wurtzite-type GaN with lanthanum substituted on 33.3% of the cation sites, (0001) thin film under +2% biaxial strain, one quasirandom Ga32La16N48 supercell, monodomain state
functional: r2SCAN+rVV10
remark: functionals disagree widely
e33^clamped-ion: -0.91 C m⁻²
internal-strain part of the piezoelectric stress constant e33: 2.36 C m⁻²

polar Pca2₁ phase of Hf0.5Zr0.5O2 with 3.12 cat.% Be and compensating vacancies on 1.56% of O sites, ε_biax = -2%, (111) film, one Zr16Hf15BeO63 SQS, monodomain, axes: 1 long, 3 along P (P = 0 in fluorite)
functional: r2SCAN+rVV10
e33^clamped-ion: 0.58 C m⁻²
internal-strain part of the piezoelectric stress constant e33: -2.36 C m⁻²
elastic constant C33 without internal-strain relaxation: 449 GPa

charge-compensated Al/Ce co-doped polar orthorhombic HfO2 (Pca2_1) with Al on 6.25% and Ce on 3.12% of cation sites and vacancies on 1.56% of O sites, cell and ions relaxed to zero stress, single Hf29Al2CeO63 SQS cell, single-domain state, 1 along the long axis, 3 along P measured from the fluorite phase
functional: r2SCAN+rVV10
e33^clamped-ion: 0.57 C m⁻²
internal-strain part of the piezoelectric stress constant e33: -2.13 C m⁻²
elastic constant C33 without internal-strain relaxation: 447 GPa

polar Pca2₁ phase of Hf0.5Zr0.5O2 with 6.25 cat.% Al and compensating vacancies on 1.56% of O sites, ε_biax = 0%, (111) film, one Hf15Zr15Al2O63 SQS, monodomain, axes: 1 long, 3 along P (P = 0 in fluorite)
functional: r2SCAN+rVV10
e33^clamped-ion: 0.55 C m⁻²
internal-strain part of the piezoelectric stress constant e33: -2.01 C m⁻²
elastic constant C33 without internal-strain relaxation: 448 GPa

Y,W-codoped polar orthorhombic ZrO2 (Pca2₁) with 12.5% Y and 6.25% W on the cation sites, cell and ions relaxed to zero stress, single Zr26Y4W2O64 SQS cell, single-domain state, 1 along the long axis, 3 along P measured from the fluorite phase
functional: r2SCAN+rVV10
e33^clamped-ion: 0.62 C m⁻²
internal-strain part of the piezoelectric stress constant e33: -2.51 C m⁻²
elastic constant C33 without internal-strain relaxation: 419 GPa

polar Pca2₁ phase of Hf0.5Zr0.5O2 with 12.5 cat.% Y and compensating vacancies on 3.12% of O sites, cell and ions relaxed to zero stress, single Hf14Zr14Y4O62 SQS cell, single-domain state, 1 along the long axis, 3 along P measured from the fluorite phase
functional: r2SCAN+rVV10
remark: functionals disagree widely
e33^clamped-ion: 0.50 C m⁻²
internal-strain part of the piezoelectric stress constant e33: -1.20 C m⁻²

Hf-substituted wurtzite Al0.75Sc0.25N (cation-site fraction 6.25%) with compensating cation vacancies (cation-site fraction 2.08%), (0001) thin film under +2% biaxial strain, one quasirandom Al32Sc12Hf3N48 supercell, monodomain state
functional: r2SCAN+rVV10
remark: functionals disagree widely
e33^clamped-ion: -0.27 C m⁻²
internal-strain part of the piezoelectric stress constant e33: 3.60 C m⁻²

Mg-Si co-doped wurtzite AlN with 16.7% Mg and 16.7% Si on the cation sites, (0001) thin film under +3% biaxial strain, one quasirandom Al32Mg8Si8N48 supercell, monodomain state
functional: r2SCAN+rVV10
e33^clamped-ion: -0.27 C m⁻²
internal-strain part of the piezoelectric stress constant e33: 2.36 C m⁻²
elastic constant C33 without internal-strain relaxation: 412 GPa

polar Pca2₁ phase of Hf0.5Zr0.5O2 with 6.25 cat.% Gd and compensating vacancies on 1.56% of O sites, cell and ions relaxed to zero stress, single Hf15Zr15Gd2O63 SQS cell, single-domain state, 1 along the long axis, 3 along P measured from the fluorite phase
functional: r2SCAN+rVV10
e33^clamped-ion: 0.60 C m⁻²
internal-strain part of the piezoelectric stress constant e33: -2.12 C m⁻²
elastic constant C33 without internal-strain relaxation: 427 GPa

polar orthorhombic (Pca21) ZrO2 with Cr on 6.25% of the cation sites and compensating vacancies on 1.56% of the O sites, stress-free, one quasi-random Zr30Cr2O63 cell, single domain, axis 1 the long one and 3 along the polarization as counted from fluorite
functional: r2SCAN+rVV10
e33^clamped-ion: 0.63 C m⁻²
internal-strain part of the piezoelectric stress constant e33: -2.33 C m⁻²
elastic constant C33 without internal-strain relaxation: 420 GPa

wurtzite-type AlN with indium substituted on 33.3% of the cation sites, (0001) thin film under +1% biaxial strain, one quasirandom Al32In16N48 supercell, monodomain state
functional: r2SCAN+rVV10
e33^clamped-ion: -0.55 C m⁻²
internal-strain part of the piezoelectric stress constant e33: 2.03 C m⁻²
elastic constant C33 without internal-strain relaxation: 405 GPa

polar orthorhombic (Pca21) HfO2 with Ti on 3.12% of the cation sites, cell and ions relaxed to zero stress, single Hf31TiO64 SQS cell, single-domain state, 1 along the long axis, 3 along P measured from the fluorite phase
functional: r2SCAN+rVV10
e33^clamped-ion: 0.63 C m⁻²
internal-strain part of the piezoelectric stress constant e33: -2.10 C m⁻²
elastic constant C33 without internal-strain relaxation: 455 GPa

polar orthorhombic (Pca21) HfO2 with Al on 12.5% of the cation sites and Nb on 12.5% of the cation sites, stress-free, one quasi-random Hf24Al4Nb4O64 cell, single domain, axis 1 the long one and 3 along the polarization as counted from fluorite
functional: r2SCAN+rVV10
e33^clamped-ion: 0.52 C m⁻²
internal-strain part of the piezoelectric stress constant e33: -2.61 C m⁻²
elastic constant C33 without internal-strain relaxation: 464 GPa

wurtzite AlN with Yb on 8.33% of the cation sites, stress-free, one quasi-random Al44Yb4N48 cell, single domain
functional: r2SCAN+rVV10
e33^clamped-ion: -0.45 C m⁻²
internal-strain part of the piezoelectric stress constant e33: 2.17 C m⁻²
elastic constant C33 without internal-strain relaxation: 440 GPa

polar Pca2₁ phase of HfO2 with 12.5 cat.% Al and compensating vacancies on 3.12% of O sites, ε_biax = 0%, (111) film, one Hf28Al4O62 SQS, monodomain, axes: 1 long, 3 along P (P = 0 in fluorite)
functional: r2SCAN+rVV10
remark: a more distorted form of the stress-free polar phase is lower
e33^clamped-ion: 0.49 C m⁻²
internal-strain part of the piezoelectric stress constant e33: -2.96 C m⁻²
elastic constant C33 without internal-strain relaxation: 452 GPa

polar orthorhombic (Pca21) HfO2 with La on 6.25% of the cation sites and Nb on 6.25% of the cation sites, (001) film at -2% biaxial strain, one quasi-random Hf28La2Nb2O64 cell, single domain, axis 1 the long one and 3 along the polarization as counted from fluorite
functional: r2SCAN+rVV10
e33^clamped-ion: 0.67 C m⁻²
internal-strain part of the piezoelectric stress constant e33: -1.66 C m⁻²
elastic constant C33 without internal-strain relaxation: 460 GPa